Computed values

## Ti2NiB2 in Cmmm
r2SCAN+rVV10 results
remark: the magnetic order is undecided
net magnetic moment μ: 0.00 μB per atom